First-principles data

isolated slab with 6 metal-atom layers built from bulk P21/c ZrO2 in the (001) orientation, dopants in the second cation layer: 1 Hf for Zr in a bare 2×1 cell of 54 Å²
functional: one-shot HSE06 on r2SCAN+rVV10 orbitals and geometries
remark: the same calculation in r2SCAN+rVV10 missed its lab check
segregation energy from the film's middle (negative if favorable): -0.023 eV per Hf